Calculated properties

Within GGA-PBEsol, Al2AsSb in Pmn21 is found to have a reciprocal of the direction-averaged inverse hole effective mass of 0.332 m_e, a G_Hill of 33.37 GPa, an E_Hill of 84.81 GPa, a ν_VRH of 0.271 and a calculated Vickers hardness (empirical relation) of 5.039 GPa.